{"compound": "iridium tin selenide (IrSnSe)", "space_group": "P21/c, #14", "method": "GGA-PBEsol", "remark": "doubtful", "mean clamped-ion dielectric constant": 21.01, "polarization-averaged long-wavelength refractive index": 4.583}
{"compound": "sodium calcium phosphide (NaCaP)", "space_group": "P4/nmm, #129", "method": "DFT-LDA", "remark": "doubtful", "average electron effective mass [m_e]": 0.26}
{"compound": "manganese aluminum gallium germanide (Mn4Al3GaGe4)", "space_group": "I4mm, #107", "method": "PET-OMat-S (machine-learned potential)", "elastic stiffness constant C44 [GPa]": 59.14, "Poisson's ratio (Voigt–Reuss–Hill average)": 0.291, "longitudinal wave velocity of the polycrystalline aggregate [km s⁻¹]": 5.619, "shear sound speed (polycrystalline) [km s⁻¹]": 3.048, "θ_D from the mean sound velocity [K]": 411.2}
{"compound": "intermetallic LaYPd2", "space_group": "Amm2, #38", "method": "HSE06 hybrid DFT", "average DOS within approximately ±0.2 eV of the Fermi level [states/eV per atom]": 0.538, "Fermi-surface average of v_F [10⁵ m/s]": 5.343}